DFT results

According to PET-OMat-S (machine-learned potential), CuAg3Cd2Sn2Se8 (space group C2) has an average volume per atom of 27.9 Å³/atom. According to PBEsol, Li4Sr4As3P (space group Pm) has an average volume per atom of 22.2 Å³/atom. At the r²SCAN level, CaSb (space group R3m) shows an average volume per atom of 33.1 Å³/atom. At the HSE06 level, Sr4Al5Ga (space group Amm2) shows an average volume per atom of 30.1 Å³/atom. According to MACE-MPA-0 (machine-learned potential), Rh2CoCu2Al5 (space group Amm2) has an average volume per atom of 13.0 Å³/atom. At the PET-OMAD-S (machine-learned potential) level, Ga2Al3As5 (space group Cm) shows an average volume per atom of 22.8 Å³/atom. According to r2SCAN+rVV10, SrAl (space group R-3m) has an average volume per atom of 36.7 Å³/atom. According to PET-OMat-S (machine-learned potential), AgCdGaSe3 (space group Cc) has an average volume per atom of 27.2 Å³/atom. At the SevenNet-0 (machine-learned potential) level, Ag3La2GaO6 (space group C2/m) shows an average volume per atom of 17.1 Å³/atom. At the PBEsol level, Fe4CoIr7 (space group Cmmm) (remark: not the ground state) shows an average volume per atom of 12.7 Å³/atom. At the PET-OMAD-S (machine-learned potential) level, Cd2TaN3 (space group C2/m) shows an average volume per atom of 12.3 Å³/atom. At the optPBE-vdW level, ZrCu2Si2 (space group Fmmm) shows an average volume per atom of 14.7 Å³/atom. According to PBEsol, Mg2LaPt (space group Cmcm) has an average volume per atom of 22.8 Å³/atom. At the PET-OMat-S (machine-learned potential) level, Ti3Pd2 (space group P4/mmm) shows an average volume per atom of 16.0 Å³/atom. According to LDA, BaSrSn2Zn2Sb4 (space group Cm) has an average volume per atom of 28.5 Å³/atom. At the MACE-MPA-0 (machine-learned potential) level, RhPt2Cu8 (space group C2/m) shows an average volume per atom of 13.0 Å³/atom.